Q: What does DFT (PBEsol) give for the CoRuSc4(100) surface (I422) (film thickness 6.3 Å)?
A: The surface energy σ is 1.31 J m⁻².